Computed values

compound	symmetry	system	method	d_min(In–X) in bulk, X = any neighboring atom, charge state +1 [Å]	Lowdin charge of In, bulk defect in charge state +1 [e]
zinc(II) selenide	F-43m	substitutional In on the Zn site at the Se-core 30° Shockley partial, dislocation with b = 1/6⟨112⟩ and u = ⟨110⟩ on the (111) slip plane, lowest-energy core found, one defect per 16.0 Å of dislocation	r2SCAN meta-GGA	2.59	0.41